With LDA, we obtain for a bilayer of HfSSe (Se-Hf-S from the bottom) on HfSe2 in AbC BaC stacking (sites lettered from the bottom, anions in capitals, strained to a common lattice) (remark: not checked against measurements) a valence-band maximum (VBM) vs. vacuum above the slab of -5.528 eV and a CB edge position vs. top vacuum level of -5.365 eV.

Calculations on a bilayer of α-In2Se3-type In2Te3 (fourfold side up) on α-In2Se3-type In2Te3 (fourfold side down) in AbBcA BcAaB stacking (anion positions in capital letters, lowest atomic plane first) with LDA (remark: not checked against measurements; a layer's own planes slip at some shifts, so it may keep its form only by symmetry) yield a valence-band maximum (VBM) vs. vacuum above the slab of -4.541 eV and a CB edge position vs. top vacuum level of -4.222 eV.